formula	symmetry	system	lab value	theory	remark	result
AlAsO4	Cmmm	-	AlAsO4 (P3121): density = 3.25 g/cm³	r2SCAN+rVV10	-	ρ_calc 5.16 g cm⁻³; energy relative to the most stable decomposition products -100 meV per atom; cohesive energy Ec 5.27 eV per atom
Zr10Sc2CaC8O8	R-3m, #166	-	-	r²SCAN	-	compression modulus 113 GPa
SnHgCuAgS4	I-4, #82	-	-	HSE06	-	computed energy gap 0.8 eV
Ag4MgAl3O8	R-3m	-	-	r²SCAN	-	rigidity modulus 59 GPa; Young's modulus 158 GPa
LiB22N22	C2/m	-	-	r2SCAN+D4	the magnetic order is undecided	maximum local magnetic moment 0.08 μ_B; saturation magnetization 0.03 T
MoSiSb	P4/nmm	-	-	r²SCAN	-	ρ_calc 7.77 g cm⁻³; energy relative to the most stable decomposition products 175 meV per atom; cohesive energy Ec 4.39 eV per atom; DOS at EF 0.62 per eV per atom
rock-salt CaSe	Fm-3m	temperature: 300, carriers: holes, doping: 19	-	AMSET in r2SCAN with spin-orbit coupling	-	hole mobility at 300 K (AMSET) 25 cm²/(V s); p-type Seebeck coefficient S (10¹⁹ cm⁻³, 300 K, AMSET) 277 μV K⁻¹; maximum p-type power factor at 300 K from AMSET 13.9 μW/(cm K²)
Zn7Mg4O11	Cc, #9	-	-	HSE06	-	computed energy gap 3.4 eV